Crystal	Space group	System	Method	Remark	Result
Si	Fd-3m	cleavage through a sheet of Ge on Si sites in the (111) plane, 1.95 Ge per nm² or 1 per 4 primitive cells of the plane, neutral cell, cut between atomic planes 2.36 Å apart	r2SCAN meta-GGA	-	cohesive stress at a rigid separation of 2.2 Å 2.60 GPa
a-InGaZnO<sub>4</sub> at a low density of 5.24 g/cm³	-	O atom (neighbours Ga at 1.87 Å (which has 4 O), Zn at 1.88 Å (4 O), In at 2.07 Å (3 O); 3.45 Å from the defect) at an O vacancy holding one H (charge 0; as H on metal; the missing O was bonded to 2 Ga and 2 Zn; nearest metals Ga at 1.7 Å, Zn at 2.5 Å, Ga at 2.9 Å, In at 3.3 Å and Zn at 3.5 Å)	HSE06 on r2SCAN geometries	not checked against measurements; a learned potential made the glass; this form is never the stable one in HSE06	Fermi contact coupling A<sub>iso</sub> of ¹⁷O -50.2 MHz; ¹⁷O hyperfine tensor eigenvalue closest to zero -40.2 MHz; ¹⁷O hyperfine coupling A<sub>yy</sub> (intermediate-magnitude principal value) -40.6 MHz; ¹⁷O hyperfine tensor eigenvalue of greatest magnitude -69.8 MHz
otherwise H-covered Si(001)-2×1, with one C atom in the nearest like top site that isn't bonded to the site	-	reaction Cl* + H* → HCl(g) (recombinative desorption) at neighbouring atoms of two dimers in one row (Si-Cl and Si-H), 2.36 nm² cell	rev-vdW-DF2//r2SCAN+rVV10	r2SCAN+rVV10 missed its lab check on barriers; a lower path may exist	activation energy 2.74 eV; backward barrier from the adsorbed products -0.13 eV; E<sub>a</sub>,overall incl. desorption (largest energy increase from any state to a later one) 3.07 eV
HfF<sub>4</sub>(100) with an extra HfF<sub>4</sub> formula unit	-	added Hf atom (originally bonded to 6 F) carrying 1 Cl (the surface has 1 F fewer), 1.52 nm² cell	r2SCAN+rVV10	-	net Bader charge on the Hf atom 2.81 e; outward movement of the Hf atom 0.00 Å; d<sub>min</sub>(Hf–surface) 2.07 Å; residual coordination number of the Hf atom to the surface 4
H-terminated Ge(110)	-	reaction GeCl2(g) + H* → GeHCl2* (insertion in a surface bond) at a surface Ge atom, 1.36 nm² cell	transition-state theory on RPBE//r2SCAN+rVV10	not checked against measurements	log10 r (r in s⁻¹ per free site), from the gas phase at 1 Torr and 300 °C -11.0; log10 r (r in s⁻¹ per free site), from the gas phase at 1 Torr and 400 °C -9.1; log10 r (r in s⁻¹ per free site), from the gas phase at 1 Torr and 500 °C -7.7
near-surface H out-diffusion in Ru(0001)	-	the most weakly bound atom of an adsorbed layer of 15.7 H atoms/nm² (9 per cell), with the others left on the surface, from its most stable site up to 2.15 Å deep to that on the surface, no tunneling	r2SCAN+rVV10 + harmonic transition-state theory on rescaled rev-vdW-DF2 geometries and vibrations	not checked against measurements	rate constant at 200 °C expressed as log₁₀(k/s⁻¹) 12.0; rate constant at 300 °C expressed as log₁₀(k/s⁻¹) 12.2; rate constant at 400 °C expressed as log₁₀(k/s⁻¹) 12.3
one Zr-for-Si substitution 3.0 Å deep in NiSi<sub>2</sub>(111) with Si termination	-	-	rev-vdW-DF2	-	Zr height above the topmost atoms of the clean surface -2.87 Å; distance of Zr from the ideal lattice position 0.16 Å; closest zirconium–nickel contact distance 2.44 Å; closest zirconium–silicon contact distance 2.74 Å; q<sub>Bader</sub>(Zr) 1.40 e; maximum displacement of the host atoms 0.29 Å
interstitial H near the interface of Al2O3 on GaN(0001)	-	5.1 Å into the GaN from interface 2, the N face, (000-1), of GaN against Al2O3, bonded to 1 N at charge +1, bonded to 3 Ga at charge -1	TASK	one site in one model; shallow levels aren't counted	equilibrium charge state with E<sub>F</sub> = E<sub>VBM</sub> of GaN 1 e; stable defect charge state at E<sub>F</sub> = E<sub>C</sub> of GaN -1 e
β-Si3N4	P63/m	Mg on Si's site next to a vacancy of N, in its lowest form at each charge	r2SCAN meta-GGA	not checked against measurements	ΔV<sub>rel</sub> (q = -2, E<sub>F</sub> = E<sub>V</sub>) 7.4 Å^3; relaxation volume (charge state -2, electron reservoir at the CBM) 2.8 Å^3
NiAl	Pm-3m	free-standing 0.61 nm thick (110) film, 3 atomic layers, with 8.6 N atoms/nm² adsorbed in an ordered layer on the top face	PBEsol on rescaled r2SCAN geometries	-	density of states at the Fermi energy per conductor atom 0.597 states/(eV atom)
reaction cyclo[C(CH3)N(CH3)SiN(CH3)]* → SiN(C(CH3)(NCH3))(CH3)* on Ir(111)	-	-	harmonic transition-state theory on RPBE//rev-vdW-DF2	-	log10(k<sub>f</sub>/s⁻¹) at 200 °C 6.9; log10(k<sub>f</sub>/s⁻¹) at 300 °C 7.9; log10(k<sub>f</sub>/s⁻¹) at 400 °C 8.7; log10 of the reverse rate coefficient in s⁻¹ at 300 °C 0.9
an isolated pair of neutral P and Mo atoms	-	lowest electronic state found, head-on collision, by centre-of-mass energy	scalar-relativistic CCSD(T)	not checked against measurements	minimum approach distance at an energy of 1 eV 1.688 Å; minimum approach distance at an energy of 3 eV 1.624 Å; minimum approach distance at an energy of 10 eV 1.480 Å; minimum approach distance at an energy of 30 eV 1.279 Å; minimum approach distance at an energy of 300 eV 0.775 Å; minimum approach distance at an energy of 1000 eV 0.529 Å